1. amorphous Si₂N₂O surface terminated with 1.7 NH₂, 3.4 OH and 3.4 NH groups per nm², reaction OH* + BuSH → SBu* + H2O (BuSH = butanethiol), 1.18 nm² supercell, gas pressure 10 Pa: transition-state theory on HSE06-D3(BJ)//r2SCAN+rVV10 (remark: r2SCAN+rVV10 missed its lab check on sticking probabilities; its edge-sharing tetrahedra may be unusually reactive; one patch of a glass that a learned potential made; the slab has a lower form; with estimated vibrations) log10 of the site-normalised net rate (s⁻¹) at 150 °C, parallel reactions not considered -12.0, log10 of the site-normalised net rate (s⁻¹) at 250 °C, parallel reactions not considered -10.0, log10 of the site-normalised net rate (s⁻¹) at 350 °C, parallel reactions not considered -8.6, log10 of the site-normalised net rate (s⁻¹) at 450 °C, parallel reactions not considered -7.6
2. the gas-phase oxidative addition Ru(C2H5)Cp(CO) + HCl → RuH(C2H5)CpCl(CO): transition-state theory with Eckart tunneling on r2SCAN-D4//ωB97X-D3(BJ) (remark: the same calculation in ωB97M-V missed its lab check on rates; may be far slower at low pressure) decadic logarithm of the reaction rate constant in cm³ per molecule per second at 100 °C in the high-pressure limit -16.4, decadic logarithm of the reaction rate constant in cm³ per molecule per second at 200 °C in the high-pressure limit -15.5, decadic logarithm of the reaction rate constant in cm³ per molecule per second at 300 °C in the high-pressure limit -14.9, decadic logarithm of the reaction rate constant in cm³ per molecule per second at 400 °C in the high-pressure limit -14.5
3. ordered Ga₀.₁₂₅Al₀.₈₇₅N [#8], Mo substitutional on Ga, alloy with an ordered atomic arrangement: DD-RSH-CAM luminescence band width at 300 K for capture of an electron by the defect with charge +2 0.68 eV
4. 4H-SiC, Co substitutional on C, 4H, C(k) site, q = +1, off-center Co (vacancy-interstitial-like), no phonon-carrier scattering, orientational average: PBEsol (partly with r2SCAN force constants) + T-matrix and Boltzmann transport (remark: the same calculation in r2SCAN missed its lab check on dopants that give free carriers; the defect's scattering is probably a little low; rough, as it's largely extrapolated to long waves; from a small supercell, whose images affect the defect strongly; rough, as a distortion around the defect is nearly unstable) lattice thermal conductivity at 300 K for a defect concentration of 1 × 10²¹ cm⁻³ 37.4 W/m·K
5. *HN(CH₃)₂ → *N(CH₃)₂ + *H on the Al/Ni-terminated NiAl(110) facet: rev-vdW-DF2 (remark: not checked against measurements) reaction energy for separately adsorbed reactants and products 0.38 eV
6. W substituting for one Al atom at a depth of 4.9 Å in Al/Sc-terminated Al₃Sc(111): r2SCAN+rVV10 on rescaled rev-vdW-DF2 geometries (remark: the same calculation in rev-vdW-DF2 missed its lab check on pure metals) substitutional formation energy E_form (W supplied by solid tungsten, Al removed to solid aluminum) 1.58 eV
7. Co adatom (single) on Co(0001), top layer Co_3In in composition: RPBE (remark: not checked against measurements; the adatom is metastable, as it's lower once it enters or rearranges the surface; the added element's arrangement is assumed) hopping barrier along the easiest diffusion direction 0.823 eV, activation barrier for atomic exchange between the adatom and the surface layer 1.348 eV
8. cleavage of the Si–N bond by HF in water for the Si(NH₂)₃-N(CH₃)SiH₃ cluster model of SiCN, microsolvated by 3 extra waters, 1 mol/L etchant, associative route: r2SCAN-D4/SMD//B3LYP-D4 (remark: this method missed its lab check) G(reactant complex) − G(separated reactants) at 25 °C -9.8 kJ mol⁻¹, relative Gibbs energy of TS1 (Si-F formation, 25 °C, separated reactants taken as zero) 11.4 kJ mol⁻¹, G(first intermediate, adduct) − G(separated reactants) at 25 °C -44.1 kJ mol⁻¹, ΔG(separated reactants → adduct Int2) at 25 °C -7.4 kJ mol⁻¹, Gibbs free energy of TS3 (H transfer) relative to the separated reactants at 25 °C -3.8 kJ mol⁻¹, Gibbs energy of the third reaction intermediate (adduct) minus the summed Gibbs energies of the individual reactants at 25 °C -16.3 kJ mol⁻¹
9. Σ3 (111) symmetric tilt grain boundary about the [11̄0] axis in CsCl-type RuAl, with Ru substituting for Al, GB solute coverage = 1.62 atoms nm⁻²: r2SCAN + Landauer transport (remark: this method missed its lab check on pure metals' clean boundaries; may not be converged) solute-induced increase in specific grain boundary resistance -0.090 fΩ m², area-normalized resistance 1.41 fΩ m², mean electron reflection probability 66.3 %, conductance per area from the Landauer formula 0.4688 ×10¹⁵ S/m²
10. 1L-NbOBr₂ in the NbOI₂-type phase, biaxially strained by +1%, initialized in a polar state and then relaxed: DFT-LDA (remark: not checked against measurements) 2D stress along the metal-oxygen chain axis (positive if tensile) 1.26 N/m, 2D stress along the halogen-bridged axis (positive if tensile) 0.72 N/m
11. gas-phase dissociative ionization e⁻ + GaBr3(py) → GaBr2(py) + Br⁺ + 2 e⁻, py: pyridine: B2GP-PLYP-D3(BJ)//ωB97X-D3(BJ) (remark: not checked against measurements) thermochemical threshold E_th(0 K) 15.56 eV
12. diamond cubic Si [Fd-3m], N on Si's site, neutral, 1 unpaired electron, N relaxed off the site, 1e20 defects/cm³: PBEsol (partly with r2SCAN force constants) + T-matrix and Boltzmann transport (remark: the same calculation in r2SCAN missed its lab check; leaves out scattering by the defect's spin or reorientation; from a small supercell, whose images affect the defect strongly; sensitive to a small gap between the defect's levels) decrease in the lattice contribution to the thermal conductivity at 300 K 48 %, thermal resistivity increment ΔW (300 K) 7.0 m K/kW
13. tetragonal (P4mm) PbTiO₃(001) sandwiched between SrO-terminated SrRuO₃(001) electrodes under short-circuit conditions, 9 cation planes thick, ending in TiO2, cubic perovskite SrRuO3 strained to fit the film, abrupt single-domain model, polarity named as it started: PBEsol on r2SCAN+rVV10 geometries (remark: not checked against measurements; the film is so thin that its interfaces distort its middle; the film lost most of its polarization as it relaxed; sensitive to spin) normal component of the electric field within the film (negative if directed against the polarisation) -0.2 MV/cm
14. monoclinic HfO₂(1̄11) hydroxylated to 2.3 bridged and 2.3 terminal OH groups/nm², surface Hf atom (bonded to 6 O, and to I of the adsorbate; 1.5 Å below the adsorbate-free surface's top heavy atom) beside the adsorbed product of the step O-HfI3* + H2O → O-HfI2(OH)* + HI (earlier: HfI4 binds at O-H and loses I as HI), surface coverage 0.76 nm⁻²: r2SCAN ΔSCF on r2SCAN+rVV10 geometries (remark: its lab check passed, but had no case like this; its calibration, in a metal, may not carry over; the product may have lower forms; less sure for a transition metal in a compound) Hf 4f7/2 XPS binding energy referred to the vacuum level of the surface before adsorption and calibrated to a single measured peak 21.60 eV
15. ordered Hf₀.₅Zr₀.₅O₂ [#7], Zr vacancy defect, ordered alloy, lowest-energy configuration for each charge state: DD-r2SCAN (remark: not checked against measurements) (−2/−4) defect level above the top of the valence band 2.24 eV, d(E_T − E_V)/dp, -2/-4 level 15 meV/GPa, pressure coefficient of E_C − ε(-2/-4) -1 meV/GPa
16. the reaction NCCN* → 2 CN* on Ru(10-15): harmonic transition-state theory on RPBE//rev-vdW-DF2 log10 of the rate constant of the forward reaction in s⁻¹ at 200 °C 12.5, log10 of the rate constant of the forward reaction in s⁻¹ at 300 °C 12.7, log10 of the rate constant of the forward reaction in s⁻¹ at 400 °C 12.9, log10 of the reverse rate coefficient in s⁻¹ per surface site at 300 °C, for unit coverages of the reacting species -5.9
17. reaction CH₃C(CH₂)CH₃* + O* → CH₃C(CH₂)CH₂* + OH* on the W(110) surface: rev-vdW-DF2 (remark: not checked against measurements) reaction energy for separately adsorbed reactants and products 0.39 eV
18. pair of neutral Rb and I atoms in vacuum, μ < 0 if I is δ−, lowest-energy electronic solution found: scalar-relativistic r2SCAN dipole at 2.2 Å internuclear separation -6.25 D, dipole at 2.4 Å internuclear separation -7.40 D, dipole at 2.6 Å internuclear separation -8.43 D
19. aqueous cleavage of the In-O bond of In(OH)2(H2O)-OSn(OH)3 (a cluster model of an oxide of In, Ga, Zn or Sn, such as IGZO or ITO) by H2O2 (keeping its O-O bond), microsolvated by 3 extra waters, 1 mol/L etchant, metal binds the entering ligand first: B3LYP-D4/C-PCM (remark: this method missed its lab check; the metal has fewer neighbors than in many solids, so may react far more easily than its film; the metal may hold too few waters; ωB97M-V's barriers on metals are below measured ones; forms with a further bridge, which can be much lower, were left out) G(top) − G(bottom) at 25 °C for the two points that set the ωB97M-V barrier 35.5 kJ mol⁻¹
20. reaction CoH* + H* → Co* + H₂* on Co/Si-terminated CoSi(100): optB88-vdW//rev-vdW-DF2 (remark: the same calculation in rev-vdW-DF2 missed its lab check; no saddle was found on the path) energy of the highest point on the proposed path relative to the reactants adsorbed separately 0.37 eV
21. amorphous mixed oxide of indium, gallium and zinc in the atomic proportions 10:1:1, O atom (bonded to 4 In at 2.17 to 2.27 Å), quenched, defect-free, sample ID 4: r2SCAN with semicore states (remark: such values missed their lab check; a learned potential made the glass) ¹⁷O quadrupolar coupling constant C_Q 2.94 MHz
22. TiN(100) (clean surface), reaction RuCp2 → C10H9Ru* + H* (by C-H scission, on the surface's metal atoms; RuCp2 = bis(cyclopentadienyl)ruthenium) at a full inhibitor layer of aniline (bound by aniline → C6H6N* + ½ H2; 4.5 per nm²), simulation cell cross-section 1.78 nm²: r2SCAN+rVV10 (remark: not checked against measurements; from a constrained structure, not a true saddle; its electronic state is in doubt) activation energy E_a referenced to the adsorbed state 3.85 eV
23. pair of neutral Y and Xe atoms in vacuum, lowest state found, E(AB) − E(A) − E(B): scalar-relativistic Hartree-Fock (remark: not checked against measurements) potential energy of interaction with the atoms 0.8 Å apart 638.9 eV, potential energy of interaction with the atoms 0.9 Å apart 413.2 eV, potential energy of interaction with the atoms 1 Å apart 280.7 eV, potential energy of interaction with the atoms 1.1 Å apart 196.7 eV, potential energy of interaction with the atoms 1.2 Å apart 139.9 eV, potential energy of interaction with the atoms 1.3 Å apart 100.1 eV
24. In [I4/mmm], body-centred tetragonal structure, in tension along [100], other stresses relaxed: r²SCAN (remark: in r2SCAN the structure is unstable, or nearly so, even before it's strained; so low a stress is rough, and there may be a later peak; past the peak, where the crystal may have given way) tensile Cauchy stress σ at a strain of 2.8% 0.28 GPa
25. third transition state for Si–O bond cleavage in SiF₃-OSi(OH)₃ (SiO₂ cluster model) by H₂SO₄ in water, 3 further explicit waters, etchant at 1 mol/L, its parts already together, associative path; at this point: H transfer: ωB97M-V/SMD//B3LYP-D4 Si–O(leaving group) Wiberg bond index 0.41, IAO net charge q(Si) of the central atom 1.96 e, IAO charge on the leaving O -0.89 e
26. yttrium-doped zinc blende Al₀.₈₃Sc₀.₁₇N, 2.08 at.% on the cation sublattice, zero external stress, random alloy modelled by one Al₃₉Sc₈YN₄₈ SQS: r2SCAN+rVV10 average QTAIM atomic charge of Al 2.49 e, average QTAIM atomic charge of Sc 1.86 e, average QTAIM atomic charge of Y 1.94 e, average QTAIM atomic charge of N -2.37 e
27. transformation of H₃PO₄ + Al(OH)₂(SbH₂)(H₂O) into P(O)(OH)₂(OAl(OH)₂(H₂O)) + SbH₃ with H2O as the solvent, 1 molar in pure water, molecules treated as undissociated, explicit solvent omitted: LC-ωPBE-D3(BJ)/SMD//B3LYP-D4 (remark: checked against only a few measurements) Gibbs free energy change for the reaction at 25 °C -118.7 kJ mol⁻¹
28. rutile cell of 8 TiO₂ formula units with 1 Ti replaced with Pb and 1 O atom removed, stress-free Cm structure, most stable atomic arrangement found: DD-PBE0 on r2SCAN+rVV10 geometries (remark: not checked against measurements; the rutile cell is partly reconstructed) calculated energy band gap 3.43 eV
29. α-GeTe [#160], Cu interstitial: r2SCAN+rVV10 net atomic charge of Cu from Bader analysis, defect charge state +1 0.14 e
30. Ir(111), with a quarter layer of O in fcc hollows (2×2), O atom (in C5MoO5; bonded to C and Mo; one of 2 alike) of reacted Mo(CO)6 (split into C5MoO5 (on Ir and O) and CO (on Ir)), coverage 0.98 per nm²: r2SCAN ΔSCF on r2SCAN+rVV10 geometries (remark: its lab check passed, but had no case like this; other products may be lower) O 1s binding energy (referenced to the Fermi level, calibrated to one measured line) 530.90 eV
31. cleavage of the Si(OH)-Si backbond by HF₂⁻ in water at a corner of the H-capped Si10 cage model of Si(111), microsolvated by 3 extra waters, 1 mol/L etchant, associative route: ωB97M-V/SMD//B3LYP-D4 (remark: this method missed its lab check; no saddle was found, so a constrained structure stands in for it) free energy of the second transition state (Si–Si bond breaking with hydrogen transfer) with respect to the isolated reactants at 25 °C 62.7 kJ mol⁻¹
32. Mo₂N [#141], O randomly substituted for N, 9% of N sites, equivalent to 3.1 per 100 total lattice sites: GGA-PBEsol (remark: the perfect host distorts too; even the perfect host changes shape in PBEsol, so it may not keep this structure) minimum O–O nearest-neighbor distance 3.04 Å, shortest O–N distance 2.70 Å, shortest O–Mo distance 2.09 Å, minimum N–N nearest-neighbor distance 2.76 Å, shortest N–Mo distance 2.04 Å, minimum Mo–Mo nearest-neighbor distance 2.62 Å